With HSE06, we obtain for zinc incorporated on the aluminum sublattice in MoSi2-type AlAu2 (I4/mmm, #139) (1/16 substitution) a density of electronic states g(E) within roughly 0.4 eV on either side of the Fermi level of 0.217 states/eV per atom. With PBEsol, we obtain for a neutral N interstitial in BaGaSbF (P4/nmm) (32-atom cell) (remark: doubtful) a density of electronic states g(E) within roughly 0.4 eV on either side of the Fermi level of 0.172 states/eV per atom. Calculations on palladium incorporated on the nickel sublattice (6-fold site) in trigonal InLaNi (P31m, #157) (1/9 substitution) with PBEsol yield a density of electronic states g(E) within roughly 0.4 eV on either side of the Fermi level of 0.713 states/eV per atom. With optB86b-vdW, we obtain for hafnium incorporated on the zirconium sublattice in tetragonal SZr (P4/nmm, #129) (1/16 substitution) a density of electronic states g(E) within roughly 0.4 eV on either side of the Fermi level of 0.612 states/eV per atom. Calculations on cubic perovskite BaMoO3 (Pm-3m, #221) with OFR2 yield a density of electronic states g(E) within roughly 0.4 eV on either side of the Fermi level of 0.413 states/eV per atom. With PBEsol, we obtain for a neutral Sn vacancy (site 1 of 3) in La2Pd3IrSn4 (P-4m2) (30-atom cell) (remark: doubtful: the cell's symmetry or starting geometry may have kept it from a lower structure) a density of electronic states g(E) within roughly 0.4 eV on either side of the Fermi level of 0.676 states/eV per atom. Calculations on Hf substituting for Zr (15-fold site) in Zr3IrN (Cmcm) (1 in 18) with r2SCAN yield a density of electronic states g(E) within roughly 0.4 eV on either side of the Fermi level of 0.536 states/eV per atom. With r2SCAN, we obtain for magnesium incorporated on the platinum sublattice in Cu3Au-type Pt3V (with 16.7% magnesium) a density of electronic states g(E) within roughly 0.4 eV on either side of the Fermi level of 0.742 states/eV per atom, a spin polarization near E_F of 78.38 %, a net μ_spin per cell of 4.279 Bohr magnetons and a highest spin moment of any atom of 2.162 Bohr magnetons.